r²SCAN predicts that K diffusion by exchange with a vacancy in VN (vanadium nitride) (P-6m2) (V-site substitutional–vacancy pair, vacancy also on the V site) (remark: not checked against measurements; a structure wasn't relaxed in its final electronic state) has a solute-vacancy binding energy (positive if they attract) of 1.17 eV.
HSE gives the point defect Zn_Ge in argutite (germanium dioxide) (charge +1, spin 3/2, about C2h symmetry, nucleus: O with 2 Ge at 1.84 to 1.89 Å and 1 Zn at 1.95 Å, 2.53 Å from the atom with the most spin, mean of 2 alike) an isotropic ¹⁷O hyperfine coupling a of -11.0 MHz, an axial ¹⁷O hyperfine coupling b (A∥ = a + 2b) of -11.0 MHz, a quadrupole coupling eQVzz/h of ¹⁷O of 9.28 MHz, a field-gradient asymmetry η of 0.10, a net spin on the atom (in its Voronoi cell) of 0.199 electrons and a net s spin on the atom (in its PAW sphere) of 0.006 electrons.
HSE06 (partly with r2SCAN force constants) + T-matrix predicts that the point defect Auᵢ in Si (silicon) (defect charge of +1) (remark: not checked against measurements; from a small supercell, whose images affect the defect strongly; rough, as an atom is too loosely held to be harmonic) has a lowest resonant phonon-scattering frequency (sharp or broad, from the scattering phase shifts) of 0.65 THz.
r2SCAN with HSE06 band edges gives the point defect Be_Ti in cubic strontium titanate (Pm-3m) (remark: a further charge may be stable) a highest stable charge of 2 e and a lowest stable charge of -2 e.
r²SCAN gives an O atom (bonded to 3 Ga; 2.83 Å from the defect) at interstitial H (charge -1; as H on metal; nearest metals Ga at 1.5 Å, In at 2.3 Å, Ga at 2.3 Å, Ga at 3.5 Å and Ga at 3.5 Å) in amorphous In-Ga oxide (In:Ga = 1:5) (remark: such values missed their lab check; a learned potential made the glass; usually not the lowest form at this charge; includes a lasting rearrangement of the glass) a quadrupole coupling C_Q of ¹⁷O of 5.08 MHz and a field-gradient asymmetry η of 0.48.
PBEsol ΔSCF on HSE06 geometries predicts that an In atom (bonded to 7 O at 2.19 to 2.47 Å; bonded to the added O; 5.4 Å into the amorphous InGa3Zn2O8 from the other interface) at interstitial O (charge -2; 6.5 Å into the amorphous InGa3Zn2O8 from the interface) in a stack of amorphous Al2O3 on amorphous InGa3Zn2O8 (remark: atoms' shifts narrowly missed their lab check; one small model of the interface; includes a wider rearrangement of the stack; atoms move off their sites) has a core-level In 3d binding-energy shift (relative to the mean line inside the amorphous InGa3Zn2O8 without the defect) of -0.31 eV, an initial-state part of the In 3d shift (relative to the mean line inside the amorphous InGa3Zn2O8 without the defect) of -0.33 eV and a final-state (screening) part of the In 3d shift (relative to the mean line inside the amorphous InGa3Zn2O8 without the defect) of 0.02 eV.
r²SCAN predicts that an O atom (bonded to 3 In and 1 Zn; 3.60 Å from the defect) at interstitial H (charge -1; as H on metal; nearest metals In at 1.9 Å, In at 2.2 Å, Ga at 2.8 Å, Zn at 2.9 Å and In at 2.9 Å) in amorphous phase of In-Ga-Zn-O with 3:1:1 cation stoichiometry (remark: not checked against measurements; a learned potential made the glass; usually not the lowest form at this charge; without the cell's charged background, about 0.2 eV higher per unit of positive charge; with the core hole its sign may differ) has an initial-state O 1s binding-energy shift (relative to its element's mean in the defect-free film) of -0.58 eV and an initial-state O 1s binding-energy shift (relative to the same atom without the defect) of -0.25 eV.
r2SCAN+rVV10 gives a Ru atom (bonded to 5 O, and to 2 Mo of the surface) of intact adsorbed Ru(acac)3 on clean Mo(110) (θ = 0.65 nm⁻²) (remark: partly dissociated, with a bond stretched by over 18%; at best metastable, as a reacted form is lower) a shortest bond length Ru-O of 1.99 Å, a longest bond length Ru-O of 2.32 Å, a shortest bond length Ru-Mo (to the surface) of 2.64 Å, a longest bond length Ru-Mo (to the surface) of 2.70 Å and a height above the adsorbate-free surface's top heavy atom of 2.2 Å.
optB88-vdW//rev-vdW-DF2 predicts that SiH4 adsorbed on Si-terminated NiSi2(111) precovered with 9.5 Cl per nm² (1.15 nm² cell) (remark: the same calculation in rev-vdW-DF2 missed its lab check on clean surfaces; the surface itself rearranges) has an adsorption energy (negative if bound) of -0.26 eV and a change in adsorption energy from the clean surface (positive if weaker) of 0.00 eV.
DD-PBE0 on HSE06 geometries predicts that the F_O–La_Zr complex in baddeleyite (zirconia) (charge +1, spin 1/2, on the O site with 3 Zr at a mean 2.09 Å, about C1 symmetry, nucleus: O with 3 Zr at 2.15 to 2.25 Å and 1 La at 2.40 Å, 4.48 Å from the atom with the most spin) (remark: a lower, rearranged state exists) has an isotropic ¹⁷O hyperfine coupling a of -3.10 MHz, an axial ¹⁷O hyperfine coupling b (A∥ = a + 2b) of -2.14 MHz, a quadrupole coupling eQVzz/h of ¹⁷O of 0.91 MHz and a net spin on the atom (in its Voronoi cell) of 0.012 electrons.
PBEsol ΔSCF on HSE06 geometries predicts that an In atom (bonded to 5 O at 2.06 to 2.22 Å; 3.3 Å from the defect's centre; 1.3 Å into the amorphous InGaZnO4 from the interface) at an O vacancy with added S (charge +2; 0.7 Å into the amorphous InGaZnO4 from the interface) in a stack of non-crystalline Al₂O₃ layer over a non-crystalline InGaZnO₄ underlayer (remark: atoms' shifts narrowly missed their lab check; one small model of the interface; includes a wider rearrangement of the stack; atoms move off their sites) has a core-level In 3d binding-energy shift (relative to the same atom without the defect) of 0.09 eV, an initial-state part of the In 3d shift (relative to the same atom without the defect) of 0.13 eV and a final-state (screening) part of the In 3d shift (relative to the same atom without the defect) of -0.04 eV.
harmonic transition-state theory on RPBE//rev-vdW-DF2 gives the reaction ScI* + H* → Sc* + HI* on Sc/Si-terminated ScSi(010) (axes c < a < b) (remark: a lower minimum lies just before the saddle; the saddle is mainly another motion than the bond's breaking) a log10 of the forward rate constant in s⁻¹ (200 °C, per site at unit coverages) of -17.5, a log10 of the forward rate constant in s⁻¹ (300 °C, per site at unit coverages) of -12.0 and a log10 of the forward rate constant in s⁻¹ (400 °C, per site at unit coverages) of -8.2.
LDA + Kubo-Greenwood on PBEsol geometries predicts that rhodium atoms randomly occupying nickel lattice sites in NiSi (nickel monosilicide) (Pnma) (Ni-site fraction 24%, overall site fraction 12.0/100, no phonons, direction-averaged) (remark: a cell changed shape, which a film might not allow) has a residual resistivity of 43.3 μΩ cm and a residual resistivity per defect concentration of 3.6 μΩ cm per % of sites.
ωB97M-V/C-PCM//B3LYP-D4 with no outer waters and a literature proton hydration energy predicts that the aqueous equilibrium [Sn(C2H8NO)(OH)(H2O)3]²⁺ ⇌ [Sn(C2H7NO)(OH)(H2O)]⁺ + 2 H2O + H⁺ (ligand, in any protonation state: ethanolamine) (remark: the same calculation in ωB97M-V/SMD missed its lab check) has a pKa at 25 °C of -3.5.
r2SCAN+rVV10 predicts that the short-circuited W(110)/Pca2_1-HfO₂(001)/W(110) heterostructure (8 cation planes thick, bcc W strained to fit the film, abrupt single-domain model, polarization counted from cubic fluorite, with 1/2 O added and 1/2 H added for each outermost cation at its top interface, polarized away from the top interface, at the interface that the polarization points away from) (remark: not checked against measurements) has an areal density of contacts from the film's H to the electrode's W of 7.6 per nm², a shortest length of contacts from the film's H to the electrode's W of 1.82 Å, a mean length of contacts from the film's H to the electrode's W of 1.91 Å, an areal density of contacts from the film's O to the electrode's W of 25.5 per nm², a shortest length of contacts from the film's O to the electrode's W of 2.02 Å and a mean length of contacts from the film's O to the electrode's W of 2.15 Å.
PW6B95-D3(BJ)//ωB97X-D3(BJ) gives the gas-phase abstraction pathway from SiH(CH₃)₃ + CF₃ to Si(CH₃)₃ + CHF₃ a reaction enthalpy at 298 K of -46.7 kJ/mol.
r2SCAN on r2SCAN+rVV10 geometries gives a surface F atom (bonded to Al; level with the adsorbate-free surface's top heavy atom; one of 3 alike) beside intact adsorbed ZrCl4 on AlN(0001) with 3/4 ML of F (1 ML = one per top-layer Al atom) (θ = 1.00 nm⁻²) (remark: the slab has an unscreened polarization field; a bond of the surface opens) a Bader charge of F (ground state) of -0.85 e, a Bader charge of F (with the core hole, counting its charge) of -0.01 e and a range of the initial-state F 1s shifts over the like atoms (highest less lowest) of 0.21 eV.
rev-vdW-DF2//r2SCAN+rVV10 gives the etch step *PdCl + *Cl → PdCl2(g) (the Pd is an adatom, and takes Cl from the terrace) on Pd(111) at a terrace loading of 3.8 Cl/nm² (1.05 nm² surface cell) (remark: not checked against measurements; its electronic state is in doubt) a reaction energy (to the adsorbed products, before desorption) of -0.40 eV and a reaction energy (to the adsorbed product in its lowest form found) of -0.54 eV.
PBEsol on r2SCAN geometries predicts that the point defect Pd_Mo in MoP (molybdenum phosphide) (P-6m2) (remark: not checked against measurements) has a solution energy (against bulk Pd and bulk Mo) of 1.73 eV.
HSE06 on r2SCAN geometries gives an O atom (bonded to 3 Ga at 1.85 to 1.90 Å) (the lower in coupling of 2 such) in amorphous ternary oxide containing gallium and zinc in a mole ratio of 5 to 1 (pristine, quenched model 3) (remark: such values missed their lab check; a learned potential made the glass) a quadrupole coupling C_Q of ¹⁷O of 5.24 MHz.
ωB97M-V//r2SCAN+rVV10 predicts that CF₃COOH precursor or reactant on an unpassivated monoclinic HfO₂(-111) surface (molecular adsorption, coverage 0.76 nm⁻²) (remark: not checked against measurements; at best metastable, as a reacted form is lower in r2SCAN+rVV10; a bond of the surface opens) has an adsorption energy (negative if bound) of -2.29 eV.
ωB97M-V/SMD//B3LYP-D4 predicts that the aqueous cleavage of the Si-O bond of Si(OSi(OH)3)2(OH)-OSi(OH)3 (a cluster model of SiO2) by H3PO4 (3 further explicit waters, etchant at 1 mol/L, associative path) (remark: this method missed its lab check) has an electronic energy of the product complex relative to the separated reactants of -58.0 kJ/mol.
r²SCAN predicts that a Ga atom (bonded to 4 O; 3.39 Å from the defect) at an O vacancy (charge +2; the missing O was bonded to 2 In and 1 Ga; nearest metals Ga at 2.1 Å, In at 2.2 Å, In at 2.4 Å, Ga at 2.9 Å and Ga at 3.4 Å) in amorphous In-Ga oxide (In:Ga = 1:2) (remark: not checked against measurements; a learned potential made the glass; without the cell's charged background, about 0.2 eV higher per unit of positive charge; with the core hole its sign may differ) has an initial-state Ga 1s binding-energy shift (relative to its element's mean in the defect-free film) of -0.34 eV and an initial-state Ga 1s binding-energy shift (relative to the same atom without the defect) of -0.05 eV.
HSE06-D3(BJ)//r2SCAN+rVV10 gives the etch step SOCl2(g) → Cl (on 1 Zn) + SOCl (on 1 S) (SOCl2 breaking its S-Cl bond) on bare zinc-blende ZnS(110) (1.22 nm² surface cell) (remark: not checked against measurements) an adsorption energy before reaction (negative if bound) of -0.78 eV and a reaction energy (from the separated reactants to the product) of -0.55 eV.
HISS predicts that V_O + S near the interface of a-HfO₂ on a-In₂O₃ (z = 0.0 Å into amorphous HfO₂, with z = 0 at interface 1) (remark: one site in one model; a metastable level in HSE06; the same calculation in HSE06 missed its lab check) has a transition level above valence band of amorphous In2O3 (+1/0) of 1.55 eV.
r2SCAN-D4/SMD//B3LYP-D4 with no outer waters gives the aqueous conversion of [Cd(C6H4O2)(OH)(H2O)]⁻ (roughly tetrahedral, singlet, ligand bound by 2 phenolic O) to [Cd(C6H4O2)(OH)]⁻ (trigonal planar, singlet, ligand bound by 2 phenolic O) (balanced by liquid water; ligand, in any protonation state: catecholate) (remark: not checked against measurements) a standard Gibbs energy change at 25 °C of 1.8 kJ/mol.
G0W0@ωB97X-D3(BJ)//ωB97X-D3(BJ) predicts that gaseous CCl2Br (name: bromodichloromethyl radical) (remark: not checked against measurements) has a binding energy of occupied level 1 (counted from the highest, with levels of like energy grouped) of 8.6 eV, a binding energy of occupied level 2 (counted from the highest, with levels of like energy grouped) of 11.2 eV, a binding energy of occupied level 3 (counted from the highest, with levels of like energy grouped) of 11.4 eV, a binding energy of occupied level 4 (counted from the highest, with levels of like energy grouped) of 11.8 eV, a binding energy of occupied level 5 (counted from the highest, with levels of like energy grouped) of 12.3 eV and a binding energy of occupied level 6 (counted from the highest, with levels of like energy grouped) of 12.6 eV.
ωB97M-V/C-PCM//B3LYP-D4 gives the HF + Ti(OH)₃(NHTiF₃) reaction yielding TiF₄ + Ti(OH)₃(NH₂) in water (1 M undissociated species in pure water, implicit solvent only) (remark: checked against only a few measurements) a Gibbs energy of reaction at 25 °C of -97.8 kJ/mol.
r2SCAN+rVV10 gives C₂H₄ adsorbate on a clean MgO(100) substrate (molecular adsorption, coverage 0.71 nm⁻²) a shortest nonbonded distance from adsorbate C to surface Mg of 2.91 Å, a largest change in C-C bond length on adsorption of 0.003 Å and a largest change in C-H bond length on adsorption of -0.001 Å.
PBEsol on HSE06 geometries gives the Al_Si–V_O complex in hafnon (hafnium silicate) (charge 0, spin 1/2, about Cs symmetry, nucleus: O with 1 Al at 1.72 Å and 2 Hf at 2.11 to 2.13 Å, 1.72 Å from the atom with the most spin) an isotropic ¹⁷O hyperfine coupling a of -31.5 MHz, an axial ¹⁷O hyperfine coupling b (A∥ = a + 2b) of -8.10 MHz and a net spin on the atom (in its Voronoi cell) of 0.056 electrons.
optB86b-vdW on r2SCAN geometries predicts that Ti diffusion by exchange with a vacancy in Mo₂C (dimolybdenum carbide) (Pbcn) (replacing molybdenum, paired with a molybdenum vacancy, with a < c < b) (remark: not checked against measurements) has a solute-vacancy binding energy (positive if they attract) of 0.01 eV.
DD-PBE0 on HSE06 geometries predicts that S on O's site next to a vacancy of O in α-quartz SiO2 (P3221) (charge -1, spin 1/2, about C1 symmetry, nucleus: Si with 3 O at 1.62 to 1.63 Å and 1 S at 2.07 Å, 3.59 Å from the atom with the most spin) (remark: a lower, rearranged state exists) has a net spin on the atom (in its Voronoi cell) of 0.007 electrons.